Simulation summary

1. tetragonal iron monoaluminide (FeAl) (space group P4/mmm, #123): r2SCAN + SOC mL(Fe) with spins along the c direction 0.053 Bohr magnetons, Fe orbital magnetic moment (spin quantization axis along a) 0.058 Bohr magnetons
2. monoclinic Mn₂Se₃S (space group Pm, #6): r2SCAN + SOC orbital moment per S atom for M ∥ [0.06 0 1] 0.002 Bohr magnetons
3. ScTiSb (space group I4/mmm): r2SCAN + SOC Ti orbital magnetic moment (spin quantization axis along [110]) -0.020 Bohr magnetons, mL(Ti) with spins along the c direction -0.017 Bohr magnetons
4. Lu3Co (space group Pnma): r2SCAN + SOC Co orbital magnetic moment (spin quantization axis along a) 0.036 Bohr magnetons, Co orbital moment for magnetization along the b axis 0.028 Bohr magnetons
5. tetragonal GaMnTi₂ (space group P4/mmm, #123): r2SCAN + SOC mL(Ti) with spins along the c direction -0.014 Bohr magnetons, mL(Mn) with spins along the c direction 0.009 Bohr magnetons, Ti orbital magnetic moment (spin quantization axis along a) -0.012 Bohr magnetons, Mn orbital magnetic moment (spin quantization axis along a) 0.009 Bohr magnetons
6. ZrTi5Co6 (space group Cmmm): r2SCAN + SOC Zr orbital magnetic moment (spin quantization axis along a) -0.006 Bohr magnetons
7. rhombohedral Al₂CuFe₂ (space group R3̄m, #166): r2SCAN + SOC mL(Fe) with spins along the c direction 0.047 Bohr magnetons, mL(Al) with spins along the c direction -0.003 Bohr magnetons, Fe orbital magnetic moment (spin quantization axis along a) 0.047 Bohr magnetons, Al orbital magnetic moment (spin quantization axis along a) -0.001 Bohr magnetons
8. HfVGa (space group Imma): r2SCAN + SOC Hf orbital moment for magnetization along the b axis -0.029 Bohr magnetons, Hf orbital magnetic moment (spin quantization axis along a) -0.015 Bohr magnetons, V orbital magnetic moment (spin quantization axis along a) -0.086 Bohr magnetons